First-principles data

At the HSE06 hybrid DFT level, tetragonal LiMnAs (P4/nmm) shows a computed band gap of 1.41 eV.
At the r2SCAN meta-GGA level, triclinic Lu₃GaZr₂F₂₀ (P1) shows a formation energy of -3.98 eV per atom.
At the r²SCAN+rVV10 level, triclinic Cs₂GeSbAs (P1̄) shows a magnetic moment of 0.00 μB per atom.
According to r²SCAN+rVV10, MgAl2S4 (R-3m) (remark: or more) has a hole mass in the heaviest direction of 50 mₑ.
At the r2SCAN meta-GGA level, hexagonal Fe₃Ge shows a root-mean-square Fermi velocity of 4.50 10⁵ m/s and an excess of the majority spin's squared plasma frequency over the minority's of 15.9 eV².
According to r²SCAN+rVV10, NbWO5Cl (Pm) has a volume of 15.7 Å³ per atom.
According to anisotropic Eliashberg theory in PBEsol, Ba2PtHg (Fm-3m) has a superconducting temperature by anisotropic Eliashberg theory of 1.1 K.
Experimentally, PbCO3 (Pnma) has a cohesive energy of 2358.3 kJ/mol (standard enthalpy of atomisation at 298 K). Experimentally, PbCO3 (cerussite, Pnma) has a density of 6.55 g/cm³ (from specific gravity). At the r²SCAN+rVV10 level, PbCO3 (R3m) shows a density of 6.95 g/cm³, an energy above competing phases of 11 meV/atom and a cohesive energy of 5.39 eV/atom.
At the phonons alone in PBEsol, at 300 K level, low-temperature LaIr₂Si₂ shows a mean free path of electrons at 300 K of 9.0 nm.
At the r²SCAN+rVV10, averaged at 300 K level, pyrite-type MgTe₂ shows a mean hole mass of 0.57 mₑ.
At the r2SCAN meta-GGA level, cubic RaBa (Fd3̄m) shows a formation energy of 0.01 eV per atom.
At the r2SCAN meta-GGA level, cubic NaMgPdH₆ (F4̄3m) shows a magnetic moment of 0.00 μB per atom.
At the DD-r²SCANH with spin-orbit coupling level, KTaO3 (Pm-3m) shows an excess of the least direct gap over the band gap by DD-r2SCANH of 0.58 eV.
According to r²SCAN+rVV10, double perovskite Ba₂YSbO₆ (Fm3̄m) has a volume of 14.9 Å³ per atom.
According to r2SCAN meta-GGA, trigonal Cs₃V₅O₁₄ (P31m) has a volume of 17.4 Å³ per atom.
In the lab, Na2B6O10 (phase not stated) shows a formation enthalpy of -1101.4 kcal/mol, or -2.6534 eV/atom (298 K). At the r2SCAN meta-GGA level, NaB3O5 (I-42d) shows a formation energy of -2.54 eV per atom.
According to r2SCAN meta-GGA, rhombohedral Tl₂BaS₂ (R3̄m) has a formation energy of -1.23 eV per atom.
At the Boltzmann equation in r²SCAN, with Ba's mass set to 40.1 level, monoclinic ordered Ba₀.₅Ca₀.₅Nb₂O₄ (P2₁/m) (temperature: 300, mass of: Ba, mass: 40.1) shows a mean lattice thermal conductivity at 300 K by the Boltzmann equation in r2SCAN, with one element's mass changed of 22.40 W/(m K), a lattice thermal conductivity in its best direction at 300 K by the Boltzmann equation in r2SCAN, with one element's mass changed of 30.46 W/(m K), a lattice thermal conductivity in its worst direction at 300 K by the Boltzmann equation in r2SCAN, with one element's mass changed of 8.96 W/(m K), a ratio of the best direction's lattice thermal conductivity to the worst's at 300 K by the Boltzmann equation in r2SCAN, with one element's mass changed of 3.40, a mean lattice thermal conductivity with one isotope of each element at 300 K by the Boltzmann equation in r2SCAN, with one element's mass changed of 22.57 W/(m K) and a mean width of the phonons, as a share of their frequency, at 300 K by the Boltzmann equation in r2SCAN, with one element's mass changed of 0.5 %.
According to r²SCAN, for the best-conducting or the mean polarisation, orthorhombic Sr₄NiAu (Pmc2₁) has an energy of the lowest plasmon for the best-conducting or the mean polarisation of 4.53 eV.
According to r²SCAN+D4, orthorhombic AlC₂N₃Te (Pmmn) has a formation energy of -0.04 eV per atom.
At the r²SCAN+D4 level, monoclinic LiCH₃S (P2₁/m) shows a density of 1.12 g/cm³ and an energy above competing phases of 88 meV/atom.
At the DFT (PBEsol) level, hexagonal HfTaAlC (P6̄m2) shows a phonon-limited resistivity at 300 K of 25.8 μΩ cm.
At the r²SCAN with spin-orbit coupling level, rhombohedral TlIrCl₆ (R3̄m) shows an inversion energy by r2SCAN (negative if inverted) of 0.53 eV.
According to HSE06 hybrid DFT, matlockite-type PbBrF has a computed least direct gap of 3.59 eV, a density of 7.32 g/cm³ and an energy above competing phases of -20 meV/atom.